First-principles data

According to optB88-vdW//r2SCAN+rVV10, the reaction OH* + Hthd → thd* + H2O (Hthd = 2,2,6,6-tetramethyl-3,5-heptanedione (enol)) on amorphous SiO2 with 4.1 OH per nm² (1.45 nm² cell) (remark: not checked against measurements; one patch of a glass that a learned potential made; the slab has a lower form) has a reaction energy before product desorption, relative to the separated reactants of -0.89 eV, an E(separated products) − E(separated reactants) of -0.48 eV and an energy of desorption of the volatile product of 0.41 eV. According to r2SCAN+rVV10, yttrium- and cerium-doped Pca2_1 HfO<sub>2</sub> with the two dopants on 6.25% and 3.12% of the cation sites respectively and 1.56% of the O sites vacant for charge compensation (zero stress, one Hf<sub>29</sub>Y<sub>2</sub>CeO<sub>63</sub> special quasirandom structure (SQS)) has an average Bader charge of Y of 2.25 e, an average Bader charge of Hf of 2.73 e, an average Bader charge of Ce of 2.37 e and an average Bader charge of O of -1.36 e. According to harmonic transition-state theory on optB88-vdW//rev-vdW-DF2, the reaction CH3CH2C* → CH3CHC* + H* on Ir(211) (remark: the same calculation in rev-vdW-DF2 missed its lab check on barriers) has a lg(k<sub>fwd</sub>/s⁻¹) at 200 °C of 7.8, a lg(k<sub>fwd</sub>/s⁻¹) at 300 °C of 8.7, a lg(k<sub>fwd</sub>/s⁻¹) at 400 °C of 9.3 and a log10 of the reverse reaction rate per site in s⁻¹ at unit coverages and 300 °C of 6.3. At the r2SCAN+rVV10 level, monoclinic (P21/c) HfO2 with La on 12.5% of the cation sites and compensating vacancies on 3.12% of the O sites (stress-free, one quasi-random Hf28La4O62 cell) (remark: not checked against measurements) shows a computed band-gap energy (counting any defect levels) of 4.18 eV. According to binary-encounter-Bethe (BEB) theory on Hartree-Fock orbitals with an ωB97M-V threshold, gaseous V(OH)4 (name: tetrahydroxovanadium) (remark: not checked against measurements; its ionization threshold is unsure; Hartree-Fock's electronic state may differ from DFT's) has a total electron impact ionisation cross-section at 10 eV of 0.0634 Å², a total electron impact ionisation cross-section at 12 eV of 0.179 Å², a total electron impact ionisation cross-section at 15 eV of 0.511 Å², a total electron impact ionisation cross-section at 20 eV of 2.21 Å², a total electron impact ionisation cross-section at 30 eV of 5.30 Å² and a total electron impact ionisation cross-section at 50 eV of 8.34 Å². At the r2SCAN+rVV10 level, the reaction N(surface) + 3 HF(g) → 3 F(surface) + NH3(g) on AlN(10-10), with one F on each top Al and one H on each top N, after replacing 3.2 N per nm² by 3 F each (0.93 nm² cell) (remark: not checked against measurements; a rebuilt layer, which a real surface needn't reach) shows an avg. reaction energy, zero to current coverage of -2.79 eV and a mean differential reaction energy over the coverage step from 2.2 per nm² to this coverage of -3.08 eV. According to HSE06 on r2SCAN geometries, an O atom (bonded to 2 In and 1 Zn; 2.98 Å from the defect) at an O vacancy holding one H (charge -1; as H on metal; the missing O was bonded to 2 In, 1 Ga and 1 Zn; nearest metals Zn at 2.1 Å, Ga at 2.2 Å, In at 2.6 Å, Ga at 3.2 Å and In at 3.2 Å) in low-density a-InGaZnO<sub>4</sub> model with ρ = 4.75 g·cm⁻³ (remark: such values missed their lab check; a learned potential made the glass; it may ionize in a larger cell; metals trap two of the electrons, and in HSE06 such forms are almost never as stable as charge +1; includes a lasting rearrangement of the glass) has a C_Q (e²qQ/h) of ¹⁷O of 6.09 MHz. According to r2SCAN+rVV10, adsorbed N<sub>2</sub> on β-Ga<sub>2</sub>O<sub>3</sub>(010) after fluorination to 2.9 terminal plus 8.7 bridging F per nm² (intact molecule, surface coverage 0.73 nm^-2) (remark: the surface is metastable, as it has a lower form) has a surface distortion energy of 0.09 eV, a deformation energy of the adsorbate of 0.00 eV, an interaction term of the adsorption energy, with adsorbate and surface in their deformed geometries of -0.52 eV, a non-local van der Waals contribution to the adsorption energy of -0.11 eV, a zero-point energy change upon adsorption (ΔZPE) of 0.05 eV and an ω<sub>max</sub> of the adsorbate (harmonic) of 2450 1/cm. At the r2SCAN+rVV10 level, the reaction Hf(MeCp)2Me(OMe) → Hf(MeCp)2(OMe)* + Me* (Hf(MeCp)2Me(OMe) = methoxo(methyl)bis(methylcyclopentadienyl)hafnium) at a full inhibitor layer of butanal (bound by butanal → C4H7O* + ½ H2; 3.8 per nm²) on bare Ru(0001) (1.57 nm² cell) shows a transition-state Hf–C distance (reacting atoms) of 3.16 angstrom and a transition-state C–Ru distance (reacting atoms) of 2.31 angstrom. According to optB88-vdW on rev-vdW-DF2 geometries, an ordered monolayer of the carboxylic acid C5H10O2 (R-COOH → RCOO* + ½ H2, R = butyl) on (110) face of bare tantalum (grafting density 4.35 molecules/nm², 1 per simulation cell) (remark: not checked against measurements; a carboxylate has bent over, and binds through its carbon too) has a grafting energy per molecule from the vapour onto the ungrafted surface (favourable when negative) of -3.71 eV. At the r2SCAN+rVV10 level, antipolar orthorhombic (Pbca) ZrO2 with Lu on 3.12% of the cation sites and Ta on 3.12% of the cation sites (stress-free, one quasi-random Zr30LuTaO64 cell) shows a V per cation of 33.63 Å^3. According to r²SCAN, F hopping between interstitial positions in Ni<sub>3</sub>Al (#221) (remark: not checked against measurements; run without spin, though r2SCAN would give the crystal moments) has a classical energy barrier to three-dimensional migration (no ZPE) of 0.50 eV and a migration energy for three-dimensional diffusion including zero-point energy of 0.46 eV. According to transition-state theory with Eckart tunneling on PBE0-D3(BJ)//ωB97X-D3(BJ), the gas-phase abstraction TaF5 + H → TaF4 + HF (remark: not checked against measurements; strong spin-orbit coupling is left out) has a common logarithm of the high-pressure limiting rate coefficient in cm³ molecule⁻¹ s⁻¹ at 100 °C of -19.5, a common logarithm of the high-pressure limiting rate coefficient in cm³ molecule⁻¹ s⁻¹ at 200 °C of -17.6, a common logarithm of the high-pressure limiting rate coefficient in cm³ molecule⁻¹ s⁻¹ at 300 °C of -16.3 and a common logarithm of the high-pressure limiting rate coefficient in cm³ molecule⁻¹ s⁻¹ at 400 °C of -15.4. At the r²SCAN level, an In atom (bonded to 5 O and 1 H; to 5 O without the defect; 2.09 Å from the defect) at an O vacancy holding one H (charge +1; as H on metal; the missing O was bonded to 4 In; nearest metals In at 2.1 Å, In at 2.2 Å, In at 2.3 Å, In at 3.0 Å and Ga at 3.3 Å) in non-crystalline In-Ga oxide of metal composition In:Ga = 3:1 (remark: not checked against measurements; a learned potential made the glass; without the cell's charged background, about 0.2 eV higher per unit of positive charge; with the core hole its sign may differ) shows an In 1s binding energy shift without final-state effects, relative to the In average in the defect-free film of 0.26 eV and an initial-state indium 1s core-electron binding energy minus that of the same atom without the defect of 0.02 eV. At the LDA level, wurtzite AlN co-doped with Ca (4.17% of cation sites) and Si (4.17% of cation sites) (fully relaxed, single Al<sub>44</sub>Ca<sub>2</sub>Si<sub>2</sub>N<sub>48</sub> SQS, single domain) (remark: the same calculation in r2SCAN+rVV10 missed its lab check) shows a d33 of 6.4 pm/V, a d31 of -2.7 pm/V, a d15 of -3.6 pm/V and a d33,f (clamped film, along c) of 4.64 pm/V. According to rev-vdW-DF2//r2SCAN+rVV10, CF<sub>2</sub>/m-HfO<sub>2</sub>(-111), hydroxylated (terminal OH: 2.3 nm⁻², bridging OH: 2.3 nm⁻², H<sub>2</sub>O: 2.3 nm⁻²) (intact molecule, surface coverage 0.76 nm^-2) (remark: not checked against measurements; at best metastable, as a reacted form is lower in r2SCAN+rVV10; a bond of the surface opens) has an adsorption energy, defined as E(adsorbate/surface) − E(surface) − E(free adsorbate) of -1.32 eV.